Simulation summary

Formula & Symmetry & Case & Method & Result \\
\hline
B2 In1 N1 Sb2 & P3m1 & - & r2SCAN+SOC & calculated band gap 0.00 eV \\
Au1 Ni1 Sn8 & C222 & -1% biaxial strain in the (001) plane & r2SCAN & volume 23.8 Å³/atom \\
As1 Pd1 Rh1 & P4/nmm & - & HISS & density of states within about 0.2 eV of the Fermi level 0.122 states/eV per atom \\
Cu1 Fe1 Sb1 & P4/nmm & - & rVV10 & formation energy 0.09 eV/atom \\
C28H24N2O4Se4 & P-1 & - & DD-r2SCANH & calculated smallest direct gap 2.642 eV \\
Cu1 Ni2 Pt1 Ti4 & P4mm & - & MACE-MPA-0 (machine-learned potential) & formation energy -0.42 eV/atom \\
Lu2O3 & R-3c & - & PBEsol & mean electron effective mass 0.38 m_e \\
Al5 As2 P2 Sb1 & R3m & - & HSEsol & calculated smallest direct gap 1.435 eV \\